DFT results

Within DFT (r2SCAN), triclinic Al₄AsIn₂N₅ in P1 is found to have an energy of mixing ΔE_mix (reference states: In₆N₅As and Al₆N₅As, both in space group P31m) of 22.15 meV atom⁻¹.